Fe2CrMn (space group Fm-3m) was studied in DFT-PBEsol, where its elastic stiffness constant C12 equals 215.7 GPa, its elastic stiffness constant C44 equals 153.7 GPa, its largest local magnetic moment (spin contribution) equals 2.163 μ_B, its Poisson's ratio (Hill) equals 0.328, its longitudinal wave velocity of the polycrystalline aggregate equals 6.694 km/s and its transverse sound velocity vt of the polycrystalline aggregate equals 3.389 km/s. Ni6Pd2Co (space group C2/m, No. 12) was studied in PET-OMat-S (machine-learned potential), where its Hill shear modulus equals 79.88 GPa, its E_VRH equals 209.3 GPa, its Poisson's ratio (Hill) equals 0.310, its longitudinal wave velocity of the polycrystalline aggregate equals 5.473 km/s, its transverse sound velocity vt of the polycrystalline aggregate equals 2.870 km/s and its θD from elastic constants equals 418.9 K. Ag2KPSe4 (space group I222, No. 23) was studied in DFT-PBEsol, where its formation energy per atom equals -0.35 eV per atom. CuGe2O5 (space group P-1, No. 2) was studied in DFT-r2SCAN (remark: doubtful), where its direction-averaged hole mass mh (harmonic mean) equals 2.260 m_0. Within HSE06+D3(BJ), BiSb2Te3 (space group P-3m1, No. 164) (remark: doubtful: it includes the strain energy of another functional's geometry) is found to have a formation energy per atom of -0.12 eV per atom. Within N12-SX, C4H5F3O3 (space group P-1, No. 2) (at 6 GPa) is found to have a computed band-gap energy of 6.72 eV. ordered Sc0.25Al0.75N (space group P-43m, No. 215) was studied in DFT-HSE06, where its computed band-gap energy equals 4.47 eV. MnRb3O4 (space group I-42m, No. 121) (at 2 GPa) was studied in mBEEF, where its largest local magnetic moment (spin contribution) equals 1.674 μ_B. Within r²SCAN+rVV10, AlAgRu3Mo3 (space group Pmm2, No. 25) (+1.5% shear strain between [010] and [001]) is found to have an electronic DOS in a window of about ±0.2 eV centered on the Fermi energy of 0.895 states/eV per atom, an energy relative to the unstrained structure of 0.537 meV per atom and a shear stress of 0.778 GPa. Within DFT-PBEsol, Sn4CaSe5 (space group R-3m, No. 166) is found to have a formation energy per atom of -0.74 eV per atom. Within DFT-r2SCAN, PbZnAg2Ba (space group Imm2, No. 44) is found to have a formation energy per atom of -0.27 eV per atom. As measured, unstrained AlFe3 (Fm-3m) has a saturation moment per atom of 1.3 μB. Within DFT-PBEsol, AlFe3 (space group I4/mmm, No. 139) (-1% biaxial strain in the (001) plane) is found to have a net magnetization of 1.44 Bohr magnetons per atom.